[r2SCAN+rVV10] HBr/a-InGaZnO4 (coverage 0.9 nm⁻², clean starting surface), 1.16 nm² cell (remark: from a provisional projection; one patch of a glass that a learned potential made): bond-averaged H-O ICOHP for added H atoms with O coordination number 1 = -9.12 eV, average H–O ICOBI of added H atoms coordinated to 1 O = 0.75
[r2SCAN+rVV10] initially bare α-quartz SiO2(0001), closed by siloxane bridges, after adsorbing 1.4 HF per nm², 1.44 nm² cell (remark: a rebuilt layer, which a real surface needn't reach; from a provisional projection): bond-averaged H-O ICOHP for added H atoms with O coordination number 1 = -9.62 eV, average H–O ICOBI of added H atoms coordinated to 1 O = 0.72
[r2SCAN+rVV10] HBr/a-HfO2 (coverage 5.0 nm⁻², clean starting surface), 1.20 nm² cell (remark: a rebuilt layer, which a real surface needn't reach; from a provisional projection; one patch of a glass that a learned potential made): bond-averaged H-O ICOHP for added H atoms with O coordination number 1 = -9.01 eV, average H–O ICOBI of added H atoms coordinated to 1 O = 0.74
[r2SCAN+rVV10] initially bare bixbyite In2O3(111) surface at an adsorbed HBr coverage of 0.6 nm⁻², 1.78 nm² cell (remark: from a provisional projection): bond-averaged H-O ICOHP for added H atoms with O coordination number 1 = -9.30 eV, average H–O ICOBI of added H atoms coordinated to 1 O = 0.82
[r2SCAN+rVV10] hydroxylated rutile SnO2(110), with 4.7 terminal OH and 4.7 bridging OH per nm², after adsorbing 4.7 HCl per nm², 1.29 nm² cell (remark: from a provisional projection; sensitive to the slab's thickness): bond-averaged H-O ICOHP for added H atoms with O coordination number 1 = -8.87 eV, average H–O ICOBI of added H atoms coordinated to 1 O = 0.75
[r2SCAN+rVV10] HBr-covered MgO(100) (11.4 HBr/nm², initially bare), 1.41 nm² cell (remark: a rebuilt layer, which a real surface needn't reach; from a provisional projection): bond-averaged H-O ICOHP for added H atoms with O coordination number 1 = -9.18 eV, average H–O ICOBI of added H atoms coordinated to 1 O = 0.75
[r2SCAN+rVV10] initially clean α-Al2O3(0001) surface after adsorption of 0.7 HF molecules per nm², 1.37 nm² cell (remark: from a provisional projection): bond-averaged H-O ICOHP for added H atoms with O coordination number 1 = -9.08 eV, average H–O ICOBI of added H atoms coordinated to 1 O = 0.77
[r2SCAN+rVV10] hydroxylated wz-ZnO(0001) with a bridging OH density of 5.6 nm⁻², after HF adsorption to 3.7 nm⁻², 1.08 nm² cell (remark: a rebuilt layer, which a real surface needn't reach; from a provisional projection; the polar slab has an unscreened field): bond-averaged H-O ICOHP for added H atoms with O coordination number 1 = -8.94 eV, average H–O ICOBI of added H atoms coordinated to 1 O = 0.71